Computed values

Ba3MgNb2O9 [P-3m1], -3.6% uniaxial strain along [0001]; DFT (LDA); mean electron effective mass 0.67 electron masses
SrLa$_2$HfO$_6$ [No. 14], [001], [010] shear strain component = +3.6%; DFT (LDA) (remark: doubtful); mean electron effective mass 2.77 electron masses
Al$_8$As$_7$Sb [No. 6]; DFT (LDA); mean electron effective mass 0.14 electron masses
K$_3$NaTe$_2$O$_8$ [No. 164]; DFT-r2SCAN; mean electron effective mass 0.57 electron masses
GeSi$_2$O$_6$ [No. 21]; DFT-PBEsol; mean electron effective mass 0.54 electron masses
hafnium oxysulfide [No. 198], +1.5% isotropic strain within the (001) plane; DFT-PBEsol; mean electron effective mass 0.88 electron masses
BaSrF$_2$Cl$_2$ [No. 74], -0.5% axial strain in the [010] direction; r²SCAN+D4; mean electron effective mass 0.57 electron masses
Li$_4$SnS$_3$O [No. 36]; RPBE; mean electron effective mass 0.55 electron masses
InGa$_3$Se$_2$S$_2$ [No. 156]; r²SCAN+D4; mean electron effective mass 0.17 electron masses
Al$_5$PAs$_2$Sb$_2$ [No. 8]; PBE+D3(BJ); mean electron effective mass 0.36 electron masses
PtP$_2$SnSe$_6$ [No. 5]; r²SCAN+rVV10; mean electron effective mass 0.54 electron masses
Al$_3$As$_2$Sb [No. 44]; DFT-PBEsol; mean electron effective mass 0.32 electron masses
Ge$_2$CO$_6$ [No. 21]; DFT-PBEsol; mean electron effective mass 0.48 electron masses
ZrTi2GeO8 [Cm], +4.5% shear strain between [100] and [010]; DFT-PBE (remark: doubtful); mean electron effective mass 1.02 electron masses
NiAs-type MgTe [P63/mmc]; BLYP; mean electron effective mass 0.27 electron masses
Cs$_3$YBr$_6$ [No. 225], under an applied pressure of 3 GPa; rSCAN (remark: doubtful: the result may have an error that comes from the set-up or the analysis); mean electron effective mass 0.64 electron masses
Zn$_3$SeTe$_2$ [No. 21]; DFT-r2SCAN; mean electron effective mass 0.09 electron masses
Pb3ZrTi2O9 [Cmmm], at 2 GPa; DFT-PBE; mean electron effective mass 0.69 electron masses
Al2SeS [P-6m2]; DFT (LDA); mean electron effective mass 0.79 electron masses
chalcopyrite zinc silicon arsenide, -1% isotropic strain within the (100) plane; DFT-PBE; mean electron effective mass 0.34 electron masses
cubic barium zirconate; optB88-vdW; mean electron effective mass 0.50 electron masses
Ca$_3$ZnO$_4$ [No. 221]; DFT-PBE; mean electron effective mass 0.19 electron masses
GeHf$_2$N$_4$ [No. 6]; DFT-PBE (remark: doubtful); mean electron effective mass 0.41 electron masses
YScGaN3 [Pm]; DFT-r2SCAN; mean electron effective mass 0.41 electron masses